ZnInGaO4 (R3m), vacancy on O's site, ordered model, (1 Zn + 3 In)-coordinated O site, charge +2, no free-carrier scattering, 1e20 defects/cm³, averaged over directions by r²SCAN + T-matrix and Boltzmann transport (remark: this method missed its lab check on dopants that give free carriers; the defect's scattering is probably a little low; the real, disordered material conducts heat much less well; a lower structure may have been missed; this charge state may not be the stable one) -> κ_ph at room temperature for a 20 nm phonon-boundary scattering length 5.01 W m-1 K-1, κ_ph at room temperature for a 100 nm phonon-boundary scattering length 8.34 W m-1 K-1, κ_ph at room temperature for a 1000 nm phonon-boundary scattering length 13.8 W m-1 K-1
*CH3OH → *CH3O + *H over Ru(10-15) by rev-vdW-DF2 (remark: this method missed its lab check) -> E_TS − E_IS, with the adsorbed reactant as initial state 0.40 eV, apparent activation barrier, referenced to the gas-phase reactant -0.62 eV
SiH4* + F* → SiH3* + HF* over Mo(110) at an F precoverage of 7.1 per nm², surface cell area 1.12 nm² by optB88-vdW//rev-vdW-DF2 (remark: not checked against measurements; the layer rearranges into a higher form than its reference, and a lower one may exist; an adsorbed state may be short-lived; it may split as it lands) -> surface reaction energy ΔE, each adsorbate in its own cell 0.92 eV
a free-standing (101) film of 6 cation layers cut from polar orthorhombic (Pca21) Hf0.5Zr0.5O2, polar axis c, Hf and Zr in alternate planes, with 1 × (F⁻ added on the positive face and O replaced by F on the negative face) per 37 Å² cell by LDA on r²SCAN+rVV10 geometries (remark: not checked against measurements) -> surface energy σ (mean of both faces, relative to the crystal and free HF and H2O at 0 K) 1.18 J/m^2, relative energy (references: monoclinic P21/c bulk, free HF and free H2O, 0 K) 493.4 meV per cation, bulk energy difference ΔE, parent phase minus monoclinic (P21/c) phase 43.3 meV per cation, ΔE per added surface charge pair vs. the bare slab (HF consumed, H2O released, ΔE < 0 is favorable) -4.243 eV, vacuum level of the positively polarized surface relative to the negatively polarized surface -0.32 eV
methylated amorphous SiO2 with 2.8 Si-CH3/nm² and 1.4 OH/nm² (model of SiOCH), tetrakis(dimethylamido)titanium adsorbed, 1.45 nm² supercell by r²SCAN+rVV10 (remark: not checked against measurements; one patch of a glass that a learned potential made; the slab may have a lower form) -> molecular ΔE_ads (negative for binding) -0.97 eV
Mg-doped monoclinic Hf0.5Zr0.5O2 (P21/c) with Mg on 3.12% of cation sites and charge-compensating vacancies on 1.56% of O sites, in-plane lattice fixed to the polar phase's (001) plane at +2% biaxial strain, most stable orientation of this phase, one Zr16Hf15MgO63 special quasirandom structure by DFT-LDA (remark: not checked against measurements) -> calculated band gap (counting any defect levels) 3.73 eV
diamond cubic Si (Fd-3m), Co on Si's site, charge -1, spin 1, about Cs symmetry, nucleus: Co with 4 Si at 2.31 to 2.33 Å, part of the defect and with the most spin by r²SCAN on HSE06 geometries -> net spin within the atom's Voronoi cell 1.583 electrons
LiIr3 (Imm2), r2SCAN structure, axes a < c < b by HSE06 + Boltzmann transport with a constant mean free path (remark: the same calculation in r2SCAN missed its lab check) -> single-band carrier concentration at 295 K from the absolute value of the mean R_H 4.12 ×10²² cm⁻³, Hall mobility per nm of mean free path at 295 K 1.91 cm² V⁻¹ s⁻¹
α-Al2O3 (R-3c), interstitial C, charge +3, spin 1/2, about C1 symmetry, nucleus: O with 1 C at 1.38 Å and 3 Al at 1.98 to 2.17 Å, 1.38 Å from the atom with the most spin by DD-PBE0 on HSE06 geometries (remark: a lower, rearranged state exists) -> a_iso(¹⁷O) -21.6 MHz, anisotropic ¹⁷O hyperfine coupling constant b (A∥ = a + 2b) -12.4 MHz, ¹⁷O quadrupole coupling constant -7.96 MHz, net spin within the atom's Voronoi cell 0.060 electrons
amorphous Ga-Zn oxide (Ga:Zn = 1:5), O atom (of a hydroxyl; neighbours Ga at 1.92 Å (which has 4 O), Zn at 2.01 Å (4 O); H at 0.985 Å; 0.99 Å from the defect) at interstitial H (charge -1; as a hydroxyl; nearest metals Ga at 2.4 Å, Zn at 2.5 Å, Zn at 2.5 Å, Zn at 2.6 Å and Zn at 3.0 Å) by LAK ΔSCF on r²SCAN geometries (remark: a learned potential made the glass; it may ionize in a larger cell; metals trap two of the electrons, and in HSE06 such forms are almost never as stable as charge +1; includes a lasting rearrangement of the glass; without the cell's charged background, about 0.2 eV higher per unit of positive charge) -> core-electron binding energy shift ΔCEBE of O 1s from the O mean in the defect-free film 0.92 eV
reaction [NbO(OH)3(H2O)2] + C6H6O2 ⇌ [NbO(C6H5O2)(OH)2(H2O)] + 2 H2O in aqueous solution, ligand, in any protonation state: catecholate by ωB97M-V/C-PCM//B3LYP-D4 with no outer waters (remark: not checked against measurements, and ωB97M-V/SMD's mean absolute error on binding constants is 8.1 log units) -> common logarithm of the reaction equilibrium constant at 25 °C 2.0
amorphous Si3N4 with surface densities of 4.3 NH2 and 4.3 NH per nm², reaction [CH2O3S]H* + RuO4 → [CH2O3S]ORuO2(OH)* at a full inhibitor layer of methanesulfonic acid (bound by MeSO3H + NH2* → CH3SO3* + NH3; 3.4 per nm²), 1.16 nm² supercell by r²SCAN+rVV10 (remark: an unconfirmed saddle; one patch of a glass that a learned potential made; the slab has a lower form) -> transition-state Bader charge of the reacting C atom -0.20 e, transition-state Bader charge of the reacting H atom 0.45 e
initial complex formed between Pt(CH3)2 and CH3OH in the gas phase before the oxidative-addition step that yields PtH(CH3O)(CH3)2, multiplicity = 1 by r²SCAN-D4//ωB97X-D3(BJ) (remark: not checked against measurements) -> H(298 K) − ΣH(free reactants, 298 K) -58.7 kJ/mol
Rh (Fm-3m, no. 225), vacancy-mediated jump of one Pt solute atom into an adjacent vacant Rh site, jump vector (0, 0.5, 0.5) in fractional coordinates, jump length 2.69 Å by r2SCAN meta-GGA (remark: not checked against measurements) -> energy barrier E_b 1.70 eV
thermal ALD of Al3Sc on Al/Sc-terminated Al3Sc(111) from ScBr3, then Al(CH3)3, then H2, doses: 10 Pa for 2 s then 100 Pa for 10 s then 100 Pa for 10 s, with 5 s purges by a mean-field microkinetic model on rev-vdW-DF2 (worse than guessing on published processes) (remark: this model missed its lab check; saturation is unsure, as dense layers rebuild the surface; no growth of Al3Sc, with solid C favoured; that may be false, as this functional puts deposition too far uphill; growth may be false, as a reactant would probably just condense) -> net Al GPC at 300 °C 0.00 atoms/nm², net Sc GPC at 300 °C 0.00 atoms/nm²
two-atom system of uncharged Br and Ag in free space, lowest-lying state found, measured from the free-atom dissociation limit by scalar-relativistic ωB97M-V (remark: not checked against measurements) -> E_int at R = 1.3 Å 45.09 eV, E_int at R = 1.4 Å 28.27 eV, E_int at R = 1.5 Å 17.28 eV, E_int at R = 1.6 Å 10.02 eV, E_int at R = 1.8 Å 2.012 eV, E_int at R = 2 Å -1.411 eV